Simulation summary

compound & system & method & remark & result \\
\hline
clean W(110) & inhibitor layer of 1,2-ethanedithiol (bound by ethanedithiol → C2H5S2* + ½ H2), 1.48 nm² cell & r²SCAN+rVV10 & this method missed its lab check on layers' densities and losses & ΔE per molecule added, θ = 0 → 0.7 nm⁻² -3.91 eV \\
clean TiN(100) & reaction Mo(CO)6 → Mo(CO)5* + CO* at a full inhibitor layer of butyltrihydroxysilane (bound by Si(nBu)(OH)3 → SiC4H11O3* + ½ H2; 5.6 per nm²), less one molecule per cell,, 1.78 nm² cell, gas at 10 Pa & transition-state theory on rev-vdW-DF2//r²SCAN+rVV10 & not checked against measurements; a surface atom is drawn up, over an unknown barrier; from a constrained structure, not a true saddle; its electronic state is in doubt; the final products' energy is unknown; with estimated vibrations & log10 of net reaction events per site per second at 150 °C, disregarding competing reactions -74.9; log10 of net reaction events per site per second at 250 °C, disregarding competing reactions -61.0; log10 of net reaction events per site per second at 350 °C, disregarding competing reactions -51.5 \\
amorphous HfO2 with a surface F density of 6.7 nm⁻² & reaction [C4H9S]* + Ru(tmm)(CO)3 → [C4H9S]Ru(tmm)(CO)2* + CO (Ru(tmm)(CO)3 = tricarbonyl(trimethylenemethane)ruthenium) at a full inhibitor layer of butanethiol (bound by BuSH + F* → C4H9S* + HF; 4.2 per nm²), less one molecule per cell,, 1.19 nm² cell & HSE06-D3(BJ)//r²SCAN+rVV10 & not checked against measurements; an unconfirmed saddle; one patch of a glass that a learned potential made; the slab has a lower form & transition-state energy relative to the separated reactants 1.23 eV; activation barrier relative to the adsorbed state 2.00 eV \\
clean Cu(110) & reaction Ru(EtCp)2 → Ru(EtCp)* + EtCp* (Ru(EtCp)2 = bis(ethylcyclopentadienyl)ruthenium), 1.08 nm² cell, gas at 10 Pa & transition-state theory on optB88-vdW//r²SCAN+rVV10 & r2SCAN+rVV10 missed its lab check on sticking probabilities; crowded by its periodic images; the saddle covers only part of the step; with estimated vibrations & log10 of net reaction events per site per second at 150 °C, disregarding competing reactions -1.1; log10 of net reaction events per site per second at 250 °C, disregarding competing reactions -1.0; log10 of net reaction events per site per second at 350 °C, disregarding competing reactions -1.0; log10 of net reaction events per site per second at 450 °C, disregarding competing reactions -1.4 \\
clean Ru(0001) & reaction [C2H3O2]* + Ru(acac)3 → acac* + [C2H3O2]Ru(acac)2* (Ru(acac)3 = tris(acetylacetonato)ruthenium) at a full inhibitor layer of acetic acid (bound by AcOH → C2H3O2* + ½ H2; 7.6 per nm²), less one molecule per cell,, 1.57 nm² cell & optB88-vdW//r²SCAN+rVV10 & not checked against measurements; from a constrained structure, not a true saddle; its electronic state is in doubt & transition-state energy relative to the separated reactants 4.57 eV; activation barrier relative to the adsorbed state 5.95 eV \\
SiO2(101) (α-cristobalite, 4.9 single SiOH/nm²) & reaction O-H* + HfCp(NMe2)3 → O-Hf(NMe2)3* + CpH (with further changes of bonds; HfCp(NMe2)3 = (cyclopentadienyl)tris(dimethylamido)hafnium), 1.63 nm² cell & r²SCAN+rVV10 & not checked against measurements; other bonds change too; the gaseous product is hardly bound there & ΔE_rxn (separated reactants → adsorbed products) -1.45 eV \\
amorphous Al2O3 with 7.2 OH per nm², carrying the product of O-H* + Mo(PhEt)2 → O-Mo(PhEt)(PhEt·H)* & reaction Mo(PhEt)(PhEt·H)* + H2 → MoH(PhEt)* + PhEt·H2, 2.22 nm² cell, gas at 10 Pa & transition-state theory on HSE06-D3(BJ)//r²SCAN+rVV10 & not checked against measurements; a lower path may exist; a spin crossing wasn't calculated; a structure isn't fully relaxed; an unconfirmed saddle; its electronic state is in doubt; one patch of a glass that a learned potential made; the saddle may be that of another motion; the slab has a lower form; with estimated vibrations & log10 of net reaction events per site per second at 150 °C, disregarding competing reactions -12.9; log10 of net reaction events per site per second at 250 °C, disregarding competing reactions -8.9; log10 of net reaction events per site per second at 350 °C, disregarding competing reactions -6.5; log10 of net reaction events per site per second at 450 °C, disregarding competing reactions -4.9 \\